First-principles data

amorphous Sb15Te10Se75 / r2SCAN+rVV10 (remark: a learned potential made the glass) / vibrational specific heat (harmonic, T = 500 K) 0.273 kJ/(kg K) / vibrational specific heat (harmonic, T = 600 K) 0.274 kJ/(kg K)
amorphous Ge27As18Se55 / r2SCAN+rVV10 (remark: a learned potential made the glass) / mass density ρm 4.311 g/cc / tensile modulus 17.688 GPa / average coordination number 2.703 / mean bond length ⟨d⟩ 2.410 Å / E_form -0.133 eV atom⁻¹
amorphous Sr20Ti20O60, holes trapped by the film itself, mean over sites / r2SCAN meta-GGA (remark: the same calculation in HSE06 failed its lab check; a learned potential made the glass) / ε(2+/+) − Ev 0.67 eV / ε(+/0) − Ev 0.26 eV / ε(2+/0) − Ev 0.47 eV
amorphous Hf76Sc18Zr6 oxide / r2SCAN with HSE06's shift (remark: a learned potential made the glass) / computed optical gap E_opt from Tauc extrapolation 5.271 eV / real part of the refractive index at 633 nm 2.112
amorphous Ge15P10Se40Te35 / r2SCAN+rVV10 (remark: a learned potential made the glass; this method failed its lab check; its conductivities tend to be low) / Allen–Feldman thermal conductivity κAF at 300 K 0.123 W m-1 K-1 / thermal diffusivity α at 300 K 0.101 mm²/s
amorphous Ag13Si10Te67Se10 / r2SCAN with HSE06's shift (remark: a learned potential made the glass) / real part of the refractive index at 1550 nm 4.487
amorphous 23.5B2O3·45.7SiO2·30.9CaO / r2SCAN+rVV10 (remark: a learned potential made the glass) / mass density ρm 2.414 g/cc / tensile modulus 48.627 GPa / average coordination number of the cations 4.177 / mean bond length ⟨d⟩ 1.837 Å / E_form -2.915 eV atom⁻¹
amorphous Ge50Te17Se24S9 / r2SCAN+rVV10 (remark: a learned potential made the glass) / vibrational specific heat (harmonic, T = 500 K) 0.307 kJ/(kg K) / vibrational specific heat (harmonic, T = 600 K) 0.308 kJ/(kg K)